Sc5BN6 (space group R32) by r2SCAN+rVV10 -> CBM effective mass 1.02 m_e
cubic FeLaS<sub>3</sub> (space group Pm-3m, no. 221) by SevenNet-0 (machine-learned potential) -> bulk modulus B 84 GPa